Calculated properties

According to PBEsol ΔSCF on r2SCAN+rVV10 geometries, a P atom (bonded to 3 H, and to Hf of the surface) of intact adsorbed PH3 on hydroxylated monoclinic HfO2(001), with 7.6 bridging OH per nm² (coverage 0.95 per nm²) (remark: its lab check passed, but had no case like this) has a binding energy Eb of the phosphorus 2p3/2 level with respect to the vacuum level of the surface without adsorbates (calibrated to one measured line) of 136.49 eV.